Relaxed structures from a DFT study of interstitial Cu at the Al core of the 30° Shockley partial in AlSb (F-43m)

They can include metastable forms and reference structures, such as a clean host or a free molecule. Learned potentials proposed many of the starting structures, and made any amorphous part.

The defect in the dipole's cell (Al288CuSb288, charge +3), relaxed in r2SCAN:
577
Lattice="23.3494 -21.4254 1.0394 22.1577 21.4254 -0.9375 0 0 17.4789" pbc="T T T"
Sb 13.613 10.237 -0.395
Al 16.156 11.114 -0.263
Al 31.292 11.142 -0.323
Sb 18.728 6.682 -0.208
Sb 26.306 6.675 -0.169
Al 21.255 7.564 -0.172
Al 28.814 7.568 -0.231
Sb 21.228 10.238 -0.191
Sb 28.787 10.235 -0.237
Al 23.751 11.125 -0.184
Sb 16.188 13.803 -0.242
Sb 23.754 13.8 -0.15
Al 18.729 14.689 -0.161
Al 26.272 14.691 -0.181
Sb 23.867 3.108 -0.081
Al 18.797 4.01 -0.133
Al 26.371 4.007 -0.11
Sb 18.791 17.371 -0.074
Sb 26.297 17.364 -0.102
Al 21.335 18.282 -0.046
Sb 14.118 -0.49 0.138
Sb 21.5 -0.45 0.072
Al 24.01 0.439 0.061
Al 16.573 0.454 0.053
Al 21.649 -3.12 0.191
Sb 34.419 -3.983 0.349
Al 14.142 -3.17 0.299
Al 29.264 -3.118 0.251
Sb 31.906 -7.573 0.429
Al 11.685 -6.864 0.498
Sb 11.711 -4.236 0.506
Sb 9.136 -7.631 0.644
Al 34.463 -6.743 0.564
Al 6.643 -3.15 0.769
Al 37.081 -3.213 0.859
Sb 6.693 -0.459 0.927
Al 4.246 0.485 1.038
Sb 37.388 -0.452 1.232
Sb 44.883 -0.461 1.163
Al 42.393 0.466 1.224
Sb 4.609 3.139 1.315
Al 7.179 4.003 1.393
Cu 35.066 -1.711 1.458
Sb 7.237 6.683 1.497
Al 37.664 4.136 1.561
Sb 37.64 6.782 1.633
Al 35.105 0.815 1.702
Al 9.789 7.529 1.706
Sb 12.44 3.069 1.827
Sb 35.116 3.391 1.793
Al 32.584 7.623 1.817
Sb 32.572 10.28 1.84
Al 12.346 11.127 1.774
Sb 14.911 6.675 1.873
Sb 17.43 10.241 1.936
Sb 10.434 -0.67 1.993
Al 14.967 3.997 1.956
Al 30.126 4.03 1.998
Sb 22.522 6.674 2.022
Sb 30.091 6.695 1.95
Al 17.446 7.561 1.963
Al 25.038 7.563 2.013
Sb 25.009 10.233 1.997
Al 19.963 11.124 1.992
Al 27.525 11.12 1.955
Sb 19.98 13.803 2.026
Sb 27.519 13.789 1.986
Al 22.509 14.696 2.045
Sb 20.074 3.114 2.074
Sb 27.642 3.112 2.083
Al 22.591 4.003 2.09
Sb 22.56 17.372 2.132
Al 25.086 18.281 2.11
Sb 25.324 -0.456 2.243
Sb 32.817 -0.434 2.21
Al 27.83 0.449 2.214
Al 22.937 -17.382 2.349
Sb 17.734 -0.451 2.297
Al 12.82 0.443 2.255
Al 20.239 0.447 2.252
Sb 20.408 -18.286 2.381
Sb 22.998 -14.708 2.435
Al 25.529 -13.82 2.45
Sb 22.935 -4.011 2.382
Al 17.879 -3.121 2.406
Al 25.454 -3.127 2.392
Al 18.003 -13.779 2.49
Sb 17.986 -11.117 2.526
Sb 25.552 -11.142 2.483
Al 28.085 -10.263 2.535
Al 20.507 -10.236 2.48
Sb 20.478 -7.566 2.466
Sb 28.079 -7.579 2.508
Al 15.423 -6.702 2.548
Al 22.998 -6.683 2.452
Sb 15.379 -4.03 2.499
Sb 30.56 -4.009 2.484
Al 30.614 -6.704 2.595
Al 10.398 -3.283 2.617
Al 33.105 -3.18 2.569
Sb 33.163 -11.196 2.698
Al 12.937 -10.278 2.67
Sb 12.923 -7.62 2.708
Sb 35.732 -7.591 2.784
Al 7.872 -6.753 2.84
Sb 7.884 -4.092 2.902
Al 38.281 -6.739 2.981
Al 8.159 0.454 2.997
Sb 38.332 -4.046 3.072
Al 40.893 -3.148 3.156
Sb 3.075 -0.463 3.23
Al 0.588 0.462 3.289
Sb 41.076 -0.461 3.375
Al 38.621 0.536 3.502
Sb 8.501 3.077 3.562
Sb 38.81 3.189 3.744
Al 11.079 3.9 3.946
Sb 11.074 6.605 3.921
Al 36.383 7.623 3.852
Al 33.808 4.152 4.027
Sb 33.851 6.792 4
Al 13.61 7.533 4.037
Sb 13.615 10.23 3.984
Al 31.304 11.148 4.037
Al 28.818 7.58 4.138
Sb 28.794 10.247 4.129
Al 16.153 11.119 4.111
Sb 16.18 13.808 4.143
Sb 16.256 3.109 4.182
Sb 31.38 3.136 4.197
Al 18.789 3.999 4.24
Sb 18.723 6.673 4.163
Sb 26.312 6.679 4.196
Al 21.25 7.56 4.2
Sb 21.229 10.236 4.179
Al 23.753 11.127 4.186
Sb 23.766 13.803 4.218
Al 18.72 14.693 4.211
Al 26.287 14.698 4.187
Sb 23.869 3.11 4.283
Al 26.371 4.01 4.26
Sb 18.773 17.375 4.303
Sb 26.34 17.376 4.264
Al 21.314 18.28 4.326
Sb 21.539 -0.454 4.424
Sb 29.087 -0.466 4.434
Al 16.409 0.447 4.449
Al 24.038 0.442 4.408
Sb 24.168 -18.289 4.529
Al 26.708 -17.387 4.547
Al 31.564 0.489 4.462
Al 19.189 -17.365 4.586
Sb 26.781 -14.712 4.639
Al 21.749 -13.807 4.629
Sb 24.265 -7.575 4.646
Sb 19.152 -4.017 4.587
Sb 26.74 -4.02 4.598
Al 21.661 -3.124 4.557
Sb 13.88 -0.471 4.564
Sb 19.223 -14.695 4.667
Al 29.322 -13.836 4.711
Sb 29.355 -11.151 4.734
Sb 21.757 -11.134 4.664
Al 24.284 -10.251 4.665
Al 16.726 -10.247 4.725
Sb 16.7 -7.582 4.717
Al 19.212 -6.688 4.652
Al 26.793 -6.699 4.68
Al 14.099 -3.14 4.673
Al 29.265 -3.136 4.655
Sb 14.216 -11.153 4.821
Sb 31.905 -7.58 4.807
Sb 34.467 -3.958 4.818
Al 31.895 -10.281 4.859
Al 11.625 -6.69 4.875
Al 34.439 -6.676 4.925
Sb 11.591 -3.996 4.889
Sb 9.13 -7.613 5.009
Al 6.709 -3.157 5.133
Al 37.035 -3.155 5.246
Sb 6.971 -0.475 5.238
Al 4.443 0.453 5.369
Sb 44.797 -0.461 5.537
Sb 37.319 -0.472 5.613
Al 42.305 0.466 5.609
Sb 4.639 3.124 5.674
Al 7.198 3.995 5.743
Sb 7.248 6.678 5.854
Al 37.638 4.136 5.975
Sb 37.631 6.781 6.03
Al 9.795 7.531 6.069
Al 12.343 11.144 6.142
Al 35.081 0.743 6.168
Sb 12.401 3.042 6.22
Sb 35.106 3.339 6.199
Sb 14.9 6.655 6.249
Al 32.574 7.635 6.207
Sb 32.568 10.288 6.207
Al 14.947 3.971 6.336
Sb 30.082 6.7 6.317
Al 17.438 7.55 6.333
Sb 17.428 10.231 6.304
Al 27.524 11.115 6.325
Sb 20.081 3.113 6.441
Al 30.108 4.036 6.388
Sb 22.525 6.672 6.389
Al 25.041 7.561 6.381
Sb 25.009 10.231 6.366
Al 19.961 11.12 6.359
Sb 19.982 13.8 6.39
Sb 27.515 13.783 6.36
Al 22.511 14.696 6.408
Sb 27.627 3.11 6.452
Al 22.596 4.002 6.458
Sb 22.567 17.373 6.488
Al 25.092 18.286 6.463
Sb 17.763 -0.456 6.597
Sb 25.282 -0.464 6.614
Al 20.261 0.446 6.583
Al 27.776 0.443 6.596
Al 22.921 -17.383 6.722
Sb 32.831 -0.473 6.66
Sb 20.389 -18.289 6.76
Sb 22.989 -14.709 6.808
Al 25.519 -13.817 6.822
Sb 20.472 -7.569 6.842
Al 22.992 -6.688 6.826
Sb 15.381 -4.036 6.838
Sb 22.927 -4.016 6.756
Al 17.88 -3.126 6.759
Al 25.444 -3.133 6.763
Al 12.669 0.425 6.807
Al 17.995 -13.782 6.871
Sb 17.982 -11.119 6.905
Sb 25.546 -11.142 6.854
Al 28.079 -10.266 6.909
Al 20.503 -10.239 6.855
Sb 28.073 -7.585 6.88
Al 15.428 -6.707 6.902
Sb 30.569 -4.019 6.872
Al 12.936 -10.283 7.006
Sb 12.926 -7.626 7.001
Al 30.605 -6.708 6.969
Al 33.109 -3.151 6.957
Sb 33.165 -11.195 7.066
Sb 35.714 -7.578 7.138
Al 7.867 -6.765 7.218
Al 10.374 -3.28 7.192
Sb 7.864 -4.106 7.308
Al 38.257 -6.71 7.354
Sb 38.302 -4.016 7.451
Al 40.868 -3.139 7.532
Sb 3.111 -0.454 7.517
Al 0.614 0.462 7.596
Al 8.003 0.482 7.551
Sb 10.371 -0.664 7.808
Sb 41.02 -0.455 7.776
Al 38.528 0.5 7.918
Sb 8.464 3.109 7.952
Sb 38.791 3.161 8.135
Al 36.362 7.649 8.237
Al 11.057 3.917 8.327
Sb 11.066 6.616 8.294
Sb 13.613 10.236 8.349
Al 33.81 4.135 8.428
Sb 33.842 6.784 8.374
Al 13.605 7.54 8.406
Al 31.291 11.142 8.407
Sb 16.278 3.109 8.55
Sb 18.73 6.68 8.532
Al 28.813 7.569 8.515
Sb 21.229 10.237 8.548
Sb 28.787 10.235 8.5
Al 16.153 11.121 8.475
Sb 16.183 13.808 8.496
Sb 31.363 3.15 8.568
Al 18.8 4.008 8.606
Al 26.368 4.004 8.64
Sb 26.305 6.673 8.568
Al 21.256 7.563 8.568
Al 23.752 11.124 8.555
Sb 23.754 13.799 8.588
Al 18.723 14.694 8.574
Al 26.272 14.69 8.556
Sb 26.297 17.364 8.635
Sb 23.864 3.106 8.657
Sb 18.788 17.373 8.657
Al 21.33 18.283 8.687
Sb 21.496 -0.452 8.803
Sb 29.029 -0.468 8.792
Al 24.005 0.437 8.787
Al 16.576 0.453 8.792
Al 31.488 0.496 8.774
Sb 24.175 -18.291 8.887
Al 26.716 -17.391 8.902
Al 21.646 -3.122 8.926
Sb 14.12 -0.49 8.877
Al 19.161 -17.376 8.964
Sb 19.216 -14.704 9.042
Sb 26.784 -14.716 8.998
Al 21.741 -13.814 9.002
Sb 21.755 -11.141 9.035
Al 24.28 -10.256 9.037
Sb 24.26 -7.582 9.017
Al 19.2 -6.683 9.025
Al 26.785 -6.703 9.049
Sb 19.135 -4.011 8.958
Sb 26.726 -4.027 8.967
Al 14.143 -3.17 9.038
Al 29.246 -3.135 9.019
Al 29.328 -13.847 9.074
Sb 29.357 -11.161 9.101
Al 16.713 -10.24 9.099
Sb 16.684 -7.572 9.091
Sb 14.192 -11.116 9.196
Al 31.895 -10.281 9.227
Sb 31.905 -7.582 9.176
Al 11.685 -6.865 9.236
Sb 11.713 -4.237 9.245
Sb 34.468 -3.947 9.195
Al 34.436 -6.657 9.288
Sb 9.136 -7.631 9.377
Al 6.643 -3.151 9.506
Al 37.024 -3.072 9.633
Sb 6.694 -0.46 9.662
Al 4.246 0.484 9.77
Sb 44.877 -0.459 9.879
Al 42.381 0.458 9.937
Sb 37.161 -0.399 10.049
Sb 4.61 3.139 10.053
Al 7.18 4.003 10.132
Sb 7.238 6.683 10.236
Al 37.576 4.109 10.351
Sb 37.624 6.761 10.391
Al 9.79 7.531 10.446
Al 12.342 11.147 10.51
Sb 12.441 3.068 10.567
Sb 35.071 3.279 10.565
Sb 14.912 6.675 10.613
Al 32.567 7.653 10.568
Sb 32.564 10.304 10.577
Sb 10.434 -0.671 10.733
Al 14.969 3.997 10.696
Sb 30.084 6.697 10.693
Al 17.447 7.562 10.701
Sb 17.43 10.241 10.671
Sb 25.01 10.233 10.737
Al 19.963 11.125 10.729
Al 27.526 11.121 10.694
Sb 27.519 13.789 10.724
Sb 20.076 3.113 10.815
Sb 27.638 3.112 10.829
Al 22.594 4.001 10.832
Al 30.129 4.029 10.778
Sb 22.524 6.672 10.762
Al 25.041 7.562 10.754
Sb 19.979 13.804 10.76
Al 22.508 14.697 10.781
Al 25.085 18.281 10.846
Sb 32.73 -0.461 10.925
Sb 22.559 17.373 10.865
Sb 25.28 -0.463 10.984
Sb 17.739 -0.45 11.036
Al 12.821 0.443 10.994
Al 20.245 0.447 10.991
Al 27.772 0.444 10.968
Sb 20.402 -18.294 11.119
Al 22.928 -17.386 11.085
Sb 22.921 -4.017 11.12
Al 17.881 -3.121 11.146
Al 25.436 -3.132 11.13
Sb 22.994 -14.713 11.174
Al 17.981 -13.788 11.24
Al 25.524 -13.827 11.189
Sb 25.545 -11.15 11.223
Al 20.499 -10.242 11.222
Sb 20.471 -7.572 11.206
Sb 28.065 -7.593 11.248
Al 22.99 -6.689 11.193
Sb 15.38 -4.027 11.238
Sb 30.549 -4.028 11.234
Sb 17.98 -11.124 11.269
Al 28.077 -10.272 11.274
Al 15.424 -6.699 11.288
Al 30.593 -6.708 11.33
Al 33.064 -3.097 11.284
Al 35.042 0.735 11.339
Sb 33.165 -11.195 11.436
Al 12.935 -10.271 11.416
Sb 12.923 -7.614 11.449
Al 10.399 -3.284 11.355
Sb 35.718 -7.577 11.497
Al 7.872 -6.754 11.577
Sb 7.884 -4.092 11.64
Al 38.264 -6.717 11.708
Al 8.156 0.453 11.736
Sb 38.33 -4.032 11.781
Al 40.892 -3.145 11.888
Sb 3.078 -0.463 11.961
Al 0.591 0.461 12.01
Sb 41.143 -0.473 12.104
Al 38.659 0.423 12.171
Sb 8.501 3.077 12.301
Sb 38.808 3.113 12.469
Al 36.368 7.632 12.594
Al 11.079 3.9 12.685
Sb 11.074 6.605 12.66
Sb 33.83 6.836 12.741
Sb 13.614 10.235 12.717
Al 33.856 4.205 12.755
Al 13.609 7.537 12.775
Al 16.153 11.12 12.845
Al 31.3 11.158 12.781
Sb 16.257 3.11 12.922
Sb 31.423 3.122 12.933
Sb 18.724 6.674 12.902
Sb 26.312 6.679 12.939
Al 21.252 7.561 12.939
Al 28.818 7.584 12.881
Sb 21.229 10.237 12.917
Sb 28.793 10.25 12.871
Al 23.753 11.128 12.925
Sb 16.179 13.808 12.863
Al 18.72 14.688 12.947
Al 26.286 14.699 12.926
Sb 23.871 3.11 13.028
Al 18.79 3.999 12.98
Al 26.373 4.009 13.005
Sb 23.764 13.805 12.956
Sb 18.779 17.367 13.032
Sb 26.337 17.377 13.003
Al 31.502 0.435 13.115
Al 21.317 18.278 13.063
Sb 21.537 -0.453 13.172
Sb 29.018 -0.461 13.179
Al 16.413 0.447 13.189
Al 24.034 0.443 13.163
Sb 24.169 -18.289 13.262
Al 19.156 -17.383 13.318
Al 26.708 -17.388 13.284
Sb 19.152 -4.016 13.328
Sb 26.716 -4.029 13.335
Al 21.66 -3.123 13.299
Sb 13.883 -0.47 13.303
Sb 19.22 -14.709 13.403
Sb 26.782 -14.713 13.377
Al 21.742 -13.815 13.367
Al 29.322 -13.834 13.449
Sb 21.753 -11.141 13.403
Al 24.278 -10.256 13.404
Sb 24.258 -7.581 13.387
Al 19.213 -6.686 13.393
Al 26.784 -6.704 13.417
Al 14.101 -3.138 13.412
Al 29.229 -3.126 13.37
Sb 29.357 -11.15 13.472
Al 16.726 -10.242 13.465
Sb 16.701 -7.577 13.457
Sb 31.91 -7.575 13.534
Sb 34.475 -3.925 13.513
Sb 14.218 -11.145 13.564
Al 31.897 -10.274 13.593
Al 11.625 -6.686 13.615
Al 34.437 -6.637 13.634
Sb 11.591 -3.992 13.629
Sb 9.128 -7.605 13.751
Al 6.707 -3.159 13.872
Al 37.055 -3.117 13.95
Sb 6.966 -0.476 13.977
Al 35.114 0.742 13.965
Al 4.437 0.453 14.108
Sb 44.838 -0.465 14.274
Al 42.358 0.462 14.321
Sb 37.419 -0.485 14.364
Sb 4.638 3.124 14.413
Al 7.197 3.995 14.482
Sb 7.248 6.678 14.593
Al 37.617 4.111 14.666
Sb 37.64 6.763 14.752
Al 9.796 7.532 14.808
Sb 35.131 3.251 14.869
Al 32.568 7.657 14.941
Al 12.343 11.147 14.876
Sb 12.4 3.042 14.959
Sb 14.9 6.656 14.986
Sb 17.427 10.233 15.04
Sb 32.565 10.306 14.955
Al 14.946 3.972 15.075
Al 30.134 4.03 15.087
Sb 22.525 6.674 15.131
Sb 30.085 6.699 15.058
Al 17.438 7.551 15.072
Al 25.041 7.562 15.121
Sb 25.009 10.232 15.107
Al 19.961 11.12 15.099
Al 27.524 11.118 15.066
Sb 19.982 13.8 15.129
Sb 27.513 13.784 15.101
Al 22.511 14.696 15.149
Sb 32.983 -0.379 15.246
Sb 20.081 3.115 15.182
Sb 27.644 3.115 15.196
Al 22.596 4.003 15.2
Sb 22.565 17.374 15.23
Al 25.091 18.287 15.204
Sb 17.764 -0.455 15.34
Al 20.261 0.448 15.33
Al 27.78 0.448 15.348
Sb 25.286 -0.459 15.376
Sb 20.398 -18.29 15.483
Al 22.925 -17.381 15.457
Sb 22.994 -14.708 15.543
Sb 22.927 -4.014 15.499
Al 17.882 -3.125 15.501
Al 25.442 -3.129 15.504
Al 12.667 0.425 15.546
Al 17.993 -13.784 15.6
Al 25.523 -13.815 15.56
Sb 17.985 -11.12 15.642
Sb 25.549 -11.138 15.592
Al 28.083 -10.261 15.645
Al 20.504 -10.239 15.594
Sb 20.473 -7.569 15.583
Sb 28.081 -7.578 15.616
Al 15.429 -6.703 15.642
Al 22.993 -6.687 15.566
Sb 15.382 -4.034 15.579
Sb 30.562 -4.004 15.579
Al 33.064 -3.038 15.57
Al 12.936 -10.275 15.744
Sb 12.926 -7.619 15.742
Al 30.613 -6.691 15.687
Sb 33.167 -11.193 15.801
Sb 35.717 -7.568 15.852
Al 10.373 -3.279 15.932
Al 7.866 -6.764 15.963
Sb 7.862 -4.106 16.05
Al 38.27 -6.732 16.086
Sb 38.328 -4.039 16.137
Al 40.895 -3.148 16.267
Sb 3.113 -0.454 16.265
Al 0.617 0.463 16.347
Al 7.999 0.481 16.292
Sb 10.369 -0.663 16.548
Sb 41.131 -0.472 16.513
Al 38.672 0.487 16.493
Sb 8.462 3.108 16.692
Sb 38.816 3.147 16.828
Al 36.375 7.65 16.945
Al 33.845 4.126 17.032
Sb 11.065 6.616 17.032
Al 11.056 3.916 17.066
Sb 33.859 6.777 17.092
Al 13.605 7.539 17.143
Sb 16.276 3.11 17.289
Sb 31.398 3.159 17.291
Al 31.611 0.507 17.358
Sb 29.125 -0.447 17.525
Sb 24.176 -18.288 17.626
Al 26.717 -17.39 17.642
Al 19.181 -17.376 17.69
Sb 26.787 -14.713 17.738
Al 21.748 -13.811 17.738
Sb 19.137 -4.009 17.7
Sb 26.743 -4.014 17.706
Sb 19.225 -14.703 17.771
Al 29.33 -13.844 17.813
Sb 29.359 -11.155 17.839
Sb 21.761 -11.137 17.773
Al 16.717 -10.238 17.833
Al 24.286 -10.25 17.775
Sb 16.686 -7.571 17.83
Sb 24.271 -7.574 17.756
Al 19.202 -6.681 17.764
Al 26.798 -6.693 17.785
Sb 14.197 -11.115 17.93
Al 31.9 -10.282 17.963
